| formula | case | functional | remark | lower limit of log10 of the uptake rate on Mo(110) over that on TiO2 (400 °C) | lower limit of log10 of the uptake rate on Mo(110) over that on TiO2 (550 °C) | upper limit of log10 of the uptake rate on Mo(110) over that on TiO2 (400 °C) | upper limit of log10 of the uptake rate on Mo(110) over that on TiO2 (550 °C) |
|---|---|---|---|---|---|---|---|
| clean Mo(110) vs. amorphous TiO₂ with 4.1 OH/nm² | initial uptake of MoCl5 with no inhibitor, p_precursor = 10 Pa | transition-state theory on rev-vdW-DF2//r²SCAN+rVV10 (no better than guessing on published processes) | this method missed its lab check on sticking probabilities; first steps on ideal surfaces, not a film's selectivity; one patch of a glass that a learned potential made; the limits are for a further step that takes 1 s or no time; this approach missed its lab check on selectivity; uptake on Mo(110) may be too high | 0.0 | 0.1 | 1.2 | 1.9 |